With rev-vdW-DF2, we obtain for the reaction Rh(EtCp)(cod)* → Rh(cod)* + (EtCp)* on Rh(111) precovered with 10.2 H per nm² (1.57 nm² cell, cod: 1,5-cyclooctadiene) (remark: this method missed its lab check on clean surfaces' barriers; the path may rise further; any barrier to entering the layer is left out; only an estimate, as no saddle converged) a transition-state energy relative to the gas-phase reactant of -0.97 eV.

Calculations on the dissociation of Ir(acac)3* into Ir(acac)2* and acac* on Ir(211) with 5.5 preadsorbed H atoms per nm² (1.82 nm² cell, acac: acetylacetonate) with r²SCAN+rVV10//rev-vdW-DF2 (remark: the same calculation in rev-vdW-DF2 missed its lab check on clean surfaces' barriers; any barrier to entering the layer is left out; DFT didn't follow the whole path) yield a transition-state energy relative to the gas-phase reactant of -1.45 eV.

Calculations on CH3CH2I* dissociating to C2H5* + I* on Ru(0001) at 3.1 Me-amd/nm² (1.59 nm² cell, Me-amd: N,N'-dimethylacetamidinate) with optB88-vdW//rev-vdW-DF2 (remark: the same calculation in rev-vdW-DF2 missed its lab check on clean surfaces' barriers; any barrier to entering the layer is left out) yield a transition-state energy relative to the gas-phase reactant of -0.30 eV.

Calculations on *N2H4 → *NH2NH + *H on Mo(110) predosed with iodine to 6.2 atoms nm⁻² (1.12 nm² cell) with RPBE//rev-vdW-DF2 (remark: any barrier to entering the layer is left out) yield a transition-state energy relative to the gas-phase reactant of 0.86 eV.

Calculations on the reaction Co(CO)3(NO)* → Co(CO)3* + NO* on Co/Si-terminated CoSi(100) precovered with 4.3 I per nm² (1.17 nm² cell) with RPBE//rev-vdW-DF2 (remark: any barrier to entering the layer is left out; the top lies below the separated reactants or products) yield a transition-state energy relative to the gas-phase reactant of 0.78 eV.

With RPBE//rev-vdW-DF2, we obtain for the reaction SiH3Cl* → SiH3* + Cl* on Si-terminated C54-TiSi2(111) precovered with 3.9 (Cp) per nm² (1.82 nm² cell) (remark: the layer has a lower arrangement that the search missed; the surface itself rearranges; DFT didn't follow the whole path) a transition-state energy relative to the gas-phase reactant of 1.73 eV.

With RPBE//rev-vdW-DF2, we obtain for the reaction CH3CHCH2* → CH2CHCH2* + H* on Si-terminated IrSi(011) (axes b < a < c) precovered with 15.3 Si per nm² (1.57 nm² cell) (remark: the barrier may be too high, as the path starts above the reactants' lowest state; the layer is metastable) a transition-state energy relative to the gas-phase reactant of 0.48 eV and a coverage-induced shift of the transition-state energy from its clean-surface value, both relative to the gas phase of 0.16 eV.

With optB88-vdW//rev-vdW-DF2, we obtain for the reaction SiH3N(CH3)2* → N(CH3)2* + SiH3* on Ni/Si-terminated NiSi(111) precovered with 1.9 dmap per nm² (1.54 nm² cell, dmap: 1-dimethylamino-2-propoxide) (remark: the same calculation in rev-vdW-DF2 missed its lab check on clean surfaces' barriers; the layer has a lower arrangement that the search missed; any barrier to entering the layer is left out) a transition-state energy relative to the gas-phase reactant of -0.70 eV.

Calculations on the reaction Ni(CH2CHCH2)(Cp)* → Ni(CH2CHCH)(Cp)* + H* on Si-terminated NiSi2(111) precovered with 2.6 N(CH3)2 per nm² (1.15 nm² cell) with RPBE//rev-vdW-DF2 yield a transition-state energy relative to the gas-phase reactant of 2.19 eV.

Calculations on the decomposition of Si2H6* to SiH3SiH2* + H* over silicon-terminated Mo3Si(110) with preadsorbed oxygen (17.0 atoms/nm²) (1.35 nm² cell) with optB88-vdW//rev-vdW-DF2 (remark: the same calculation in rev-vdW-DF2 missed its lab check on clean surfaces' barriers; the layer has a lower arrangement that the search missed; the barrier may be too high, as the path starts above the reactants' lowest state; the surface itself rearranges; counts from the reactant's rearranged layer; the top may be too high, as its layer is in a higher form than the reactant's; the search may have missed a lower arrangement of the layer; may include a further rebuilding of the surface) yield a transition-state energy relative to the gas-phase reactant of 3.68 eV.

With RPBE//rev-vdW-DF2, we obtain for MoCl4* → MoCl3* + Cl* on Si-terminated tetragonal MoSi2(112) with 16.9 preadsorbed Si atoms/nm² (1.24 nm² cell) (remark: the layer has a lower arrangement that the search missed; the surface itself rearranges; counts from the reactant's rearranged layer; the barrier may be too low, as DFT didn't follow the whole path) a transition-state energy relative to the gas-phase reactant of -0.83 eV.

With RPBE//rev-vdW-DF2, we obtain for the reaction CuI* → Cu* + I* on Al-terminated θ-CuAl2(001) precovered with 6.8 I per nm² (1.46 nm² cell) (remark: the saddle has no imaginary mode on a rigid slab; the surface itself rearranges; the saddle is mainly another motion than the bond's breaking; a reactant or product has no intact minimum) a transition-state energy relative to the gas-phase reactant of -0.83 eV and a coverage-induced shift of the transition-state energy from its clean-surface value, both relative to the gas phase of 1.29 eV.

With optB88-vdW//rev-vdW-DF2, we obtain for cleavage of one Al–CH3CH(CH2)CH3 bond in adsorbed Al(CH3CH(CH2)CH3)3 to give Al(CH3CH(CH2)CH3)2* + CH3CH(CH2)CH3* on the mixed-terminated (Al/Sc) Al3Sc(111) slab precovered by 5.4 I atoms per nm² (2.03 nm² cell) (remark: the same calculation in rev-vdW-DF2 missed its lab check on clean surfaces' barriers; the saddle has no imaginary mode on a rigid slab; any barrier to entering the layer is left out) a transition-state energy relative to the gas-phase reactant of -0.09 eV.